Relaxed structures from a DFT study of Fe on Ga's site at the threading edge (a-type) dislocation in GaN (P63mc)

They can include metastable forms and reference structures, such as a clean host or a free molecule. Learned potentials proposed many of the starting structures, and made any amorphous part.

The defect in the dipole's cell (FeGa339N340, charge +1, net moment 4 μB), relaxed in r2SCAN:
680
Lattice="27.1075 0 -0.0001 1.6682 27.6389 -0.0003 0 0 10.3674" pbc="T T T"
Ga 19.47 0.195 -0.001
Ga 18.144 14.024 -0.001
Ga 19.684 16.696 0.002
Ga 13.764 17.244 -0.001
Ga 18.468 19.772 0.005
Ga 15.45 19.972 0.001
Ga 12.348 20.108 -0.001
Ga 24.7 22.506 0.007
Ga 17.535 22.585 0.003
Ga 22.828 25.098 0.005
Ga 19.41 25.153 0.005
Ga 26.259 25.263 0.002
Ga 15.991 25.359 0
Ga 21.216 19.23 0.125
Ga 21.021 22.355 0.052
N 18.025 8.432 1.946
N 21.159 8.379 1.945
N 24.301 8.421 1.945
N 14.929 8.574 1.945
N 27.411 8.558 1.944
N 3.33 8.782 1.936
N 11.913 8.788 1.937
N 6.145 9.184 1.89
N 9.1 9.183 1.89
N 19.631 11.179 1.938
N 22.7 11.166 1.937
N 16.594 11.321 1.94
N 25.749 11.288 1.937
N 1.638 11.517 1.937
N 13.604 11.54 1.938
N 4.571 11.818 1.923
N 10.673 11.825 1.924
N 7.623 11.941 1.92
N 21.168 13.921 1.928
N 24.19 14.002 1.929
N 18.162 14.056 1.934
N 15.189 14.3 1.939
N 27.164 14.257 1.936
N 3.031 14.511 1.934
N 12.212 14.53 1.935
N 6.079 14.656 1.932
N 9.166 14.661 1.932
N 22.663 16.679 1.913
N 19.708 16.758 1.923
N 25.591 16.984 1.932
N 16.772 17.055 1.939
N 1.468 17.229 1.937
N 13.775 17.262 1.94
N 4.523 17.378 1.938
N 7.622 17.432 1.939
N 10.72 17.393 1.94
N 21.249 19.537 1.93
N 23.95 19.702 1.924
N 18.455 19.799 1.936
N 26.907 19.933 1.934
N 15.441 19.982 1.942
N 2.889 20.078 1.941
N 12.344 20.11 1.945
N 6.036 20.162 1.944
N 9.199 20.173 1.945
N 19.47 0.17 1.966
N 22.821 0.191 1.964
N 16.106 0.271 1.966
N 26.218 0.329 1.962
N 2.524 0.507 1.963
N 12.707 0.461 1.965
N 9.304 0.648 1.969
N 5.93 0.664 1.968
N 17.832 2.922 1.96
N 21.146 2.886 1.959
N 24.473 2.938 1.959
N 14.486 3.044 1.962
N 0.739 3.071 1.96
N 11.084 3.243 1.968
N 4.158 3.261 1.966
N 7.623 3.443 1.981
N 19.523 5.626 1.954
N 22.783 5.626 1.954
N 16.258 5.704 1.957
N 26.064 5.705 1.956
N 2.282 5.863 1.961
N 12.954 5.859 1.962
N 5.699 6.136 1.974
N 9.549 6.131 1.974
N 20.995 22.34 1.995
N 24.709 22.461 1.969
N 17.525 22.561 1.966
N 28.11 22.682 1.955
N 4.323 22.825 1.953
N 14.174 22.755 1.958
N 7.609 22.889 1.954
N 10.883 22.866 1.955
N 19.407 25.133 1.974
N 22.817 25.066 1.975
N 26.254 25.225 1.965
N 15.992 25.33 1.965
N 2.559 25.412 1.959
N 12.612 25.515 1.962
N 5.933 25.556 1.96
N 9.271 25.596 1.962
Fe 22.978 21.389 2.546
Ga 19.482 2.022 2.59
Ga 22.816 2.041 2.589
Ga 16.137 2.119 2.59
Ga 26.185 2.167 2.59
Ga 2.482 2.344 2.593
Ga 12.749 2.305 2.593
Ga 5.915 2.521 2.597
Ga 9.325 2.507 2.597
Ga 21.152 4.728 2.589
Ga 17.874 4.764 2.589
Ga 24.439 4.777 2.588
Ga 0.653 4.904 2.59
Ga 14.572 4.883 2.59
Ga 4.045 5.094 2.596
Ga 11.196 5.081 2.596
Ga 7.626 5.304 2.635
Ga 16.43 7.541 2.591
Ga 19.576 7.464 2.59
Ga 22.742 7.464 2.59
Ga 25.901 7.54 2.59
Ga 1.907 7.683 2.591
Ga 13.333 7.683 2.591
Ga 4.921 7.892 2.591
Ga 10.325 7.89 2.591
Ga 21.162 10.21 2.59
Ga 18.073 10.266 2.591
Ga 24.259 10.253 2.59
Ga 15.029 10.415 2.59
Ga 27.318 10.395 2.59
Ga 3.208 10.623 2.587
Ga 12.039 10.632 2.588
Ga 6.124 10.976 2.588
Ga 9.123 10.977 2.589
Ga 19.63 12.999 2.589
Ga 22.701 12.985 2.588
Ga 25.748 13.116 2.588
Ga 16.605 13.156 2.588
Ga 1.622 13.36 2.586
Ga 13.627 13.387 2.587
Ga 4.592 13.632 2.589
Ga 10.656 13.64 2.589
Ga 7.624 13.744 2.589
Ga 21.167 15.721 2.587
Ga 24.211 15.812 2.584
Ga 18.154 15.879 2.585
Ga 15.205 16.146 2.587
Ga 27.159 16.097 2.585
Ga 3.037 16.34 2.588
Ga 12.211 16.36 2.589
Ga 6.085 16.477 2.589
Ga 9.161 16.482 2.589
Ga 22.654 18.47 2.572
Ga 19.766 18.573 2.576
Ga 25.503 18.82 2.584
Ga 16.879 18.901 2.589
Ga 1.389 19.065 2.587
Ga 13.852 19.099 2.589
Ga 4.484 19.209 2.587
Ga 10.754 19.224 2.588
Ga 7.619 19.262 2.587
Ga 19.173 21.555 2.575
Ga 26.482 21.732 2.574
Ga 15.783 21.796 2.582
Ga 2.704 21.902 2.582
Ga 12.494 21.939 2.585
Ga 5.982 21.993 2.585
Ga 9.238 22.005 2.586
Ga 21.095 24.193 2.589
Ga 24.577 24.297 2.587
Ga 17.649 24.397 2.587
Ga 28.007 24.509 2.585
Ga 14.258 24.591 2.588
Ga 4.276 24.658 2.586
Ga 7.608 24.726 2.587
Ga 10.922 24.704 2.588
Ga 22.815 26.934 2.589
Ga 19.438 26.989 2.59
Ga 26.215 27.067 2.589
Ga 2.521 27.246 2.589
Ga 16.037 27.174 2.59
Ga 5.921 27.399 2.59
Ga 9.28 27.443 2.591
Ga 12.639 27.361 2.591
Ga 7.622 8.447 2.716
N 21.153 4.744 4.546
N 17.875 4.779 4.547
N 24.438 4.798 4.546
N 0.651 4.931 4.548
N 16.435 7.538 4.536
N 19.578 7.466 4.537
N 22.742 7.468 4.537
N 25.896 7.542 4.535
N 1.895 7.677 4.531
N 13.346 7.672 4.532
N 4.896 7.873 4.521
N 10.35 7.868 4.522
N 7.623 8.158 4.51
N 21.162 10.203 4.532
N 24.264 10.245 4.531
N 18.067 10.254 4.532
N 15.019 10.394 4.532
N 27.328 10.379 4.53
N 3.22 10.604 4.528
N 12.027 10.61 4.529
N 6.141 10.932 4.506
N 9.107 10.932 4.507
N 19.622 12.984 4.526
N 22.707 12.972 4.525
N 16.586 13.131 4.528
N 25.764 13.097 4.525
N 1.638 13.339 4.529
N 13.61 13.362 4.53
N 4.608 13.607 4.522
N 10.64 13.614 4.523
N 7.624 13.721 4.518
N 21.163 15.697 4.515
N 18.129 15.843 4.518
N 24.225 15.79 4.514
N 15.193 16.121 4.531
N 27.164 16.08 4.528
N 3.045 16.321 4.529
N 12.2 16.34 4.531
N 6.089 16.462 4.528
N 9.157 16.467 4.529
N 22.658 18.422 4.482
N 19.712 18.496 4.488
N 25.477 18.812 4.523
N 16.881 18.877 4.532
N 1.379 19.05 4.534
N 13.855 19.083 4.537
N 4.481 19.201 4.535
N 10.754 19.215 4.537
N 7.619 19.257 4.536
N 23.066 21.451 4.541
N 26.48 21.743 4.549
N 2.699 21.913 4.546
N 12.501 21.946 4.548
N 5.981 22.003 4.545
N 9.24 22.014 4.545
N 4.278 24.684 4.55
N 19.481 2.043 4.554
N 16.135 2.142 4.555
N 22.819 2.067 4.552
N 26.188 2.202 4.551
N 12.746 2.336 4.558
N 2.486 2.381 4.556
N 5.919 2.549 4.567
N 9.321 2.533 4.567
N 14.575 4.902 4.55
N 4.045 5.126 4.559
N 11.196 5.109 4.56
N 7.626 5.321 4.594
N 19.183 21.544 4.568
N 15.796 21.8 4.554
N 21.11 24.2 4.572
N 24.584 24.346 4.557
N 17.653 24.42 4.558
N 28.008 24.542 4.551
N 14.259 24.613 4.554
N 7.61 24.747 4.55
N 10.923 24.723 4.552
N 19.439 27.007 4.561
N 22.816 26.96 4.56
N 26.22 27.105 4.554
N 16.034 27.203 4.557
N 2.525 27.284 4.553
N 5.925 27.429 4.556
N 12.636 27.388 4.558
N 9.281 27.468 4.557
Ga 19.471 0.195 5.182
Ga 22.826 0.222 5.181
Ga 16.105 0.296 5.183
Ga 26.223 0.365 5.181
Ga 2.526 0.541 5.182
Ga 12.704 0.491 5.183
Ga 5.93 0.686 5.182
Ga 9.303 0.669 5.182
Ga 17.832 2.941 5.18
Ga 21.147 2.906 5.18
Ga 24.475 2.963 5.179
Ga 0.739 3.101 5.179
Ga 14.487 3.067 5.18
Ga 4.158 3.292 5.18
Ga 11.083 3.271 5.18
Ga 7.623 3.45 5.182
Ga 19.526 5.634 5.178
Ga 22.782 5.636 5.177
Ga 16.264 5.71 5.177
Ga 26.059 5.716 5.176
Ga 2.274 5.872 5.173
Ga 12.962 5.863 5.173
Ga 9.546 6.146 5.171
Ga 5.7 6.153 5.171
Ga 18.026 8.422 5.18
Ga 21.16 8.373 5.18
Ga 24.3 8.414 5.179
Ga 27.407 8.545 5.18
Ga 14.934 8.557 5.181
Ga 3.321 8.764 5.18
Ga 11.923 8.766 5.18
Ga 6.175 9.134 5.164
Ga 9.071 9.133 5.164
Ga 19.627 11.162 5.182
Ga 22.703 11.151 5.181
Ga 16.584 11.298 5.181
Ga 25.759 11.27 5.18
Ga 1.646 11.498 5.178
Ga 13.595 11.517 5.179
Ga 4.589 11.794 5.176
Ga 10.656 11.8 5.176
Ga 7.623 11.922 5.176
Ga 21.167 13.895 5.182
Ga 18.142 14.023 5.181
Ga 24.205 13.979 5.181
Ga 27.179 14.239 5.178
Ga 15.172 14.275 5.179
Ga 3.048 14.492 5.179
Ga 12.195 14.509 5.18
Ga 6.086 14.644 5.179
Ga 9.159 14.649 5.18
Ga 22.676 16.638 5.182
Ga 19.68 16.693 5.182
Ga 16.758 17.031 5.181
Ga 25.594 16.976 5.178
Ga 1.475 17.213 5.181
Ga 13.764 17.244 5.182
Ga 4.527 17.369 5.181
Ga 7.621 17.427 5.181
Ga 10.714 17.383 5.182
Ga 23.891 19.709 5.174
Ga 18.47 19.772 5.186
Ga 26.884 19.927 5.18
Ga 15.45 19.972 5.183
Ga 2.879 20.079 5.181
Ga 12.348 20.108 5.182
Ga 6.033 20.166 5.181
Ga 9.199 20.176 5.181
Ga 21.055 22.344 5.226
Ga 24.705 22.507 5.177
Ga 17.541 22.584 5.189
Ga 28.103 22.709 5.179
Ga 4.32 22.845 5.179
Ga 14.18 22.773 5.182
Ga 7.609 22.905 5.18
Ga 10.886 22.881 5.181
Ga 19.413 25.15 5.188
Ga 22.829 25.099 5.187
Ga 26.261 25.265 5.183
Ga 2.561 25.446 5.181
Ga 15.992 25.358 5.184
Ga 12.611 25.538 5.182
Ga 5.934 25.581 5.181
Ga 9.272 25.617 5.181
Ga 21.206 19.202 5.316
N 19.471 0.17 7.149
N 22.823 0.194 7.148
N 16.109 0.267 7.15
N 26.22 0.331 7.145
N 2.524 0.507 7.146
N 12.708 0.459 7.149
N 17.832 2.921 7.144
N 21.146 2.887 7.143
N 24.474 2.939 7.143
N 14.487 3.042 7.146
N 0.74 3.072 7.144
N 19.523 5.626 7.138
N 22.783 5.626 7.137
N 16.258 5.703 7.14
N 26.064 5.705 7.139
N 2.283 5.863 7.145
N 12.954 5.858 7.146
N 18.025 8.431 7.129
N 21.159 8.379 7.129
N 24.301 8.421 7.128
N 14.929 8.572 7.129
N 27.411 8.559 7.127
N 3.33 8.783 7.12
N 11.913 8.787 7.121
N 6.145 9.184 7.074
N 9.1 9.183 7.074
N 19.631 11.178 7.122
N 22.7 11.166 7.121
N 16.593 11.318 7.123
N 25.749 11.289 7.121
N 1.637 11.519 7.121
N 13.603 11.539 7.122
N 4.57 11.818 7.107
N 10.673 11.825 7.108
N 7.623 11.941 7.103
N 21.168 13.917 7.112
N 18.158 14.048 7.117
N 24.189 14.004 7.113
N 15.187 14.298 7.123
N 27.161 14.262 7.12
N 3.03 14.512 7.117
N 12.211 14.53 7.119
N 6.079 14.656 7.116
N 9.166 14.661 7.116
N 19.696 16.737 7.105
N 22.66 16.681 7.098
N 25.581 16.997 7.117
N 16.769 17.052 7.123
N 1.465 17.231 7.121
N 13.773 17.262 7.124
N 4.521 17.378 7.122
N 7.621 17.432 7.123
N 10.719 17.393 7.123
N 21.206 19.489 7.112
N 23.913 19.732 7.106
N 18.448 19.789 7.119
N 26.897 19.936 7.118
N 15.439 19.982 7.125
N 2.884 20.078 7.125
N 12.343 20.11 7.128
N 6.034 20.162 7.128
N 9.198 20.173 7.129
N 24.705 22.483 7.146
N 28.107 22.684 7.138
N 4.322 22.824 7.137
N 14.179 22.753 7.142
N 7.609 22.889 7.137
N 10.885 22.865 7.139
N 26.259 25.231 7.147
N 15.997 25.325 7.149
N 2.56 25.413 7.143
N 12.613 25.513 7.146
N 5.933 25.556 7.144
N 9.272 25.595 7.145
N 9.304 0.647 7.153
N 5.93 0.664 7.152
N 11.084 3.242 7.151
N 4.158 3.261 7.15
N 7.624 3.443 7.165
N 5.699 6.136 7.157
N 9.549 6.131 7.158
N 21.095 22.319 7.182
N 17.545 22.553 7.152
N 19.42 25.12 7.158
N 22.827 25.075 7.158
Ga 19.482 2.022 7.773
Ga 22.817 2.042 7.773
Ga 16.138 2.116 7.774
Ga 26.186 2.168 7.774
Ga 2.483 2.345 7.777
Ga 12.75 2.304 7.777
Ga 5.916 2.521 7.78
Ga 9.325 2.506 7.781
Ga 21.152 4.728 7.772
Ga 17.874 4.763 7.773
Ga 24.439 4.778 7.772
Ga 0.653 4.905 7.773
Ga 14.572 4.882 7.773
Ga 4.046 5.094 7.78
Ga 11.196 5.08 7.779
Ga 7.626 5.304 7.818
Ga 16.43 7.541 7.775
Ga 19.576 7.464 7.774
Ga 22.743 7.464 7.773
Ga 25.901 7.541 7.774
Ga 1.906 7.684 7.775
Ga 13.332 7.682 7.775
Ga 4.921 7.893 7.774
Ga 10.324 7.89 7.774
Ga 21.163 10.209 7.774
Ga 18.072 10.265 7.775
Ga 24.259 10.253 7.774
Ga 15.028 10.413 7.774
Ga 27.318 10.396 7.774
Ga 3.207 10.624 7.771
Ga 12.038 10.631 7.771
Ga 6.124 10.977 7.772
Ga 9.122 10.977 7.772
Ga 19.63 12.997 7.773
Ga 22.701 12.984 7.772
Ga 25.747 13.117 7.771
Ga 16.602 13.151 7.773
Ga 1.62 13.363 7.77
Ga 13.626 13.386 7.771
Ga 4.59 13.633 7.772
Ga 10.655 13.64 7.773
Ga 7.623 13.744 7.773
Ga 21.165 15.717 7.77
Ga 24.208 15.815 7.768
Ga 18.145 15.866 7.771
Ga 15.201 16.144 7.771
Ga 27.152 16.104 7.769
Ga 3.034 16.341 7.772
Ga 12.209 16.36 7.773
Ga 6.083 16.477 7.772
Ga 9.16 16.482 7.773
Ga 19.74 18.541 7.766
Ga 22.634 18.474 7.756
Ga 25.481 18.837 7.766
Ga 16.871 18.896 7.773
Ga 1.381 19.066 7.77
Ga 13.85 19.099 7.773
Ga 4.481 19.209 7.77
Ga 10.753 19.224 7.772
Ga 7.618 19.262 7.771
Ga 23.054 21.436 7.763
Ga 19.193 21.527 7.759
Ga 26.484 21.736 7.761
Ga 15.79 21.794 7.765
Ga 2.702 21.903 7.766
Ga 12.496 21.939 7.769
Ga 5.981 21.993 7.768
Ga 9.238 22.005 7.769
Ga 21.116 24.19 7.771
Ga 24.585 24.315 7.771
Ga 17.657 24.391 7.771
Ga 28.008 24.512 7.77
Ga 14.261 24.589 7.771
Ga 4.277 24.658 7.77
Ga 7.609 24.726 7.771
Ga 10.923 24.703 7.772
Ga 22.817 26.939 7.774
Ga 19.443 26.983 7.773
Ga 26.218 27.071 7.773
Ga 2.522 27.247 7.773
Ga 16.039 27.17 7.774
Ga 5.921 27.399 7.774
Ga 9.281 27.443 7.774
Ga 12.64 27.36 7.774
Ga 7.622 8.447 7.9
N 19.481 2.043 9.738
N 16.135 2.143 9.738
N 22.819 2.067 9.736
N 26.188 2.201 9.735
N 12.745 2.337 9.742
N 2.486 2.381 9.74
N 21.153 4.744 9.73
N 17.875 4.779 9.731
N 24.438 4.798 9.73
N 0.65 4.93 9.732
N 14.575 4.903 9.734
N 4.045 5.126 9.743
N 11.196 5.109 9.744
N 16.435 7.538 9.72
N 19.578 7.467 9.721
N 22.742 7.468 9.721
N 25.896 7.542 9.719
N 1.894 7.677 9.714
N 13.346 7.672 9.716
N 4.896 7.873 9.705
N 10.35 7.868 9.706
N 7.623 8.158 9.694
N 21.162 10.203 9.715
N 24.264 10.245 9.715
N 18.067 10.254 9.716
N 15.02 10.395 9.716
N 27.328 10.379 9.714
N 3.22 10.604 9.711
N 12.027 10.61 9.712
N 6.141 10.932 9.69
N 9.107 10.932 9.691
N 19.622 12.984 9.71
N 22.707 12.972 9.709
N 16.587 13.131 9.712
N 25.764 13.097 9.709
N 1.638 13.339 9.712
N 13.61 13.362 9.714
N 4.608 13.607 9.705
N 10.64 13.614 9.706
N 7.624 13.721 9.702
N 21.163 15.698 9.698
N 18.131 15.845 9.704
N 24.225 15.791 9.698
N 15.194 16.121 9.715
N 27.164 16.08 9.71
N 3.046 16.321 9.712
N 12.2 16.339 9.714
N 6.089 16.462 9.712
N 9.157 16.467 9.712
N 22.659 18.424 9.666
N 19.719 18.501 9.683
N 25.479 18.812 9.703
N 16.881 18.876 9.716
N 1.38 19.05 9.716
N 13.855 19.083 9.721
N 4.481 19.201 9.719
N 10.755 19.215 9.721
N 7.619 19.257 9.72
N 19.181 21.542 9.743
N 26.478 21.743 9.733
N 15.795 21.799 9.736
N 2.699 21.913 9.73
N 12.501 21.945 9.731
N 5.981 22.003 9.728
N 9.24 22.014 9.729
N 24.583 24.345 9.743
N 17.653 24.421 9.742
N 28.008 24.542 9.735
N 14.259 24.613 9.737
N 4.278 24.684 9.734
N 7.61 24.747 9.734
N 10.923 24.723 9.735
N 19.439 27.008 9.743
N 22.816 26.959 9.744
N 26.22 27.104 9.738
N 16.034 27.203 9.74
N 2.525 27.283 9.737
N 5.925 27.429 9.74
N 12.636 27.388 9.741
N 9.281 27.468 9.741
N 5.919 2.549 9.75
N 9.321 2.533 9.751
N 7.626 5.321 9.777
N 23.06 21.449 9.752
N 21.108 24.202 9.752
Ga 6.175 9.134 10.347
Ga 9.071 9.133 10.347
Ga 22.826 0.221 10.365
Ga 16.104 0.297 10.366
Ga 26.222 0.365 10.366
Ga 2.526 0.541 10.365
Ga 12.704 0.491 10.366
Ga 5.93 0.686 10.366
Ga 9.303 0.669 10.366
Ga 17.832 2.941 10.364
Ga 21.147 2.906 10.363
Ga 24.475 2.963 10.363
Ga 0.739 3.101 10.363
Ga 14.487 3.067 10.363
Ga 4.158 3.292 10.364
Ga 11.083 3.271 10.364
Ga 7.623 3.45 10.366
Ga 19.526 5.634 10.362
Ga 22.782 5.636 10.361
Ga 16.264 5.71 10.36
Ga 26.059 5.716 10.36
Ga 2.274 5.872 10.357
Ga 12.962 5.864 10.357
Ga 9.546 6.146 10.355
Ga 5.7 6.153 10.355
Ga 18.026 8.422 10.364
Ga 21.16 8.373 10.363
Ga 24.3 8.415 10.363
Ga 27.407 8.545 10.364
Ga 14.934 8.557 10.365
Ga 3.321 8.764 10.364
Ga 11.923 8.766 10.364
Ga 19.627 11.162 10.366
Ga 22.703 11.152 10.365
Ga 16.584 11.299 10.365
Ga 25.759 11.27 10.364
Ga 1.646 11.498 10.362
Ga 13.595 11.517 10.363
Ga 4.589 11.794 10.36
Ga 10.656 11.8 10.36
Ga 7.624 11.922 10.359
Ga 21.167 13.896 10.366
Ga 24.205 13.98 10.365
Ga 27.179 14.239 10.361
Ga 15.172 14.275 10.363
Ga 3.048 14.492 10.363
Ga 12.195 14.509 10.364
Ga 6.086 14.644 10.363
Ga 9.159 14.649 10.363
Ga 22.676 16.641 10.364
Ga 16.758 17.031 10.365
Ga 25.595 16.976 10.361
Ga 1.475 17.213 10.364
Ga 4.527 17.369 10.365
Ga 7.621 17.427 10.365
Ga 10.714 17.383 10.366
Ga 23.897 19.705 10.364
Ga 26.885 19.926 10.363
Ga 2.88 20.079 10.364
Ga 6.033 20.166 10.364
Ga 9.199 20.176 10.365
Ga 28.102 22.708 10.364
Ga 4.32 22.845 10.363
Ga 14.179 22.773 10.365
Ga 7.609 22.905 10.364
Ga 10.885 22.881 10.364
Ga 2.561 25.445 10.365
Ga 12.61 25.538 10.366
Ga 5.934 25.581 10.364
Ga 9.271 25.617 10.365
